First-principles data

AuLiSi in F-43m, cubic was studied in r2SCAN meta-GGA, where its bulk elastic modulus equals 84 GPa.
Within r2SCAN meta-GGA, Mn2Rh3Bi in P4/nmm is found to have a bulk elastic modulus of 166 GPa.
Within r2SCAN meta-GGA, HfHgCuNaO4 in P2/c, monoclinic is found to have a bulk elastic modulus of 71 GPa.
Within r2SCAN+U+rVV10, Cu3LuO6 in C2/m, monoclinic is found to have a bulk elastic modulus of 139 GPa.
Within r2SCAN meta-GGA, zinc silicate (Zn2SiO4) in R-3, rhombohedral is found to have a bulk elastic modulus of 138 GPa.
Within r2SCAN+rVV10, Y2TeSe in R-3m is found to have a bulk elastic modulus of 75 GPa.
Ti2Pt2Ag2O9 in P-3c1, trigonal was studied in r2SCAN meta-GGA, where its bulk elastic modulus equals 138 GPa.
Within r2SCAN meta-GGA, Mg3HgS4 in P-43m is found to have a bulk elastic modulus of 59 GPa.